DFT results

| compound | symmetry | system | theory | remark | ΔE_sub [eV] |
|---|---|---|---|---|---|
| Al4Ir3Ru3Ti2 | Imm2, orthorhombic | cobalt-on-iridium substitution (next to 6 Al, 4 Ir, 2 Ru and 2 Ti), substituted fraction x = 1/6 | r²SCAN | - | 1.30 |
| Ag3K2RbSb2 | R-3m, rhombohedral | gold-on-silver substitution, substituted fraction x = 1/12 | HSE | doubtful: it includes the strain energy of another functional's geometry | -0.31 |